Simulation summary

According to HSE06 on r2SCAN+rVV10 geometries, 2H-MoS₂ (P63/mmc) doped on the S site to O/(O + S) = 6.25% (2.3×10²¹ cm⁻³) (ordered uncharged dopants in a bulk layered crystal, r2SCAN+rVV10-optimized lattice of the undoped material, spin-orbit effects ignored) (remark: not checked against measurements) has a M_rms·V_cell for dopant scattering of electrons (q = 1.14 Å⁻¹, states 0.02 eV from Ec) of 16 eV Å³.
According to TASK on r2SCAN+rVV10 geometries, a shorted capacitor of polar (Pca21) HfO2 (001) between Ti-ended TiB2(0001) electrodes (8 cation planes thick, AlB2-type TiB2 strained to fit the film, abrupt single-domain model, polarization counted from cubic fluorite) (remark: the same calculation in HSE06 missed its lab check) has a Φn (P pointing away from the interface) of 1.42 eV, an electron Schottky barrier height with polarization pointing toward the interface of 0.82 eV, an EF − EV at the interface that the polarisation points away from of 4.38 eV and a hole Schottky barrier height with polarization pointing toward the interface of 4.99 eV.
According to DFT-PBEsol, amorphous Ru₆₅W₃₅ (a-Ru₆₅W₃₅) (amorphized by a melt-quench cycle) (remark: a learned potential made the glass) has a density (ρ) of 14.9 g/cm^3.
At the r2SCAN on HSE06 geometries level, the (Al(La)–Y(La)) defect complex in hexagonal La₂O₃ (space group P3̄m1) (charge +1, spin 1/2, about C1 symmetry, nucleus: O with 1 O at 2.47 Å, 1 Y at 2.47 Å and 4 La at 2.58 to 3.17 Å, with the most spin) (remark: a lower, rearranged state exists; in a test radical the isotropic part was over 25% off the all-electron value) shows a ¹⁷O isotropic hyperfine coupling constant of -83.8 MHz and an anisotropic ¹⁷O hyperfine coupling constant b (A∥ = a + 2b) of -106 MHz.